First-principles data

full-Heusler Co$_{2}$GaZr, Al at the Ga position, 1 in 8 by r²SCAN → substitution energy -0.36 eV